Simulation summary

At the DFT (r2SCAN) level, Th$_{5}$Sn$_{4}$ (No. 193) shows a states at Fermi level with spin-orbit coupling of 0.66 per eV per atom.

At the DFT (r2SCAN) level, Ba2Ca3Au4 (P21/c) shows a states at Fermi level with spin-orbit coupling of 0.52 per eV per atom.